Calculated properties

Task: estimate the DFT (r2SCAN) result for MnTi3N3 [P4/nmm].
Answer: volume 10.1 Å³ per atom

Q: What does r2SCAN+rVV10 give for Ag2TeO2 [P21]?
A: The volume is 15.9 Å³ per atom.

Q: What does DFT (r2SCAN) give for Sc₂Sn [P6₃/mmc, #194]?
A: The volume is 22.7 Å³ per atom.

Q: What does r2SCAN+rVV10 give for TiSn₂As₄ [P3m1, #156]?
A: The volume is 21.8 Å³ per atom.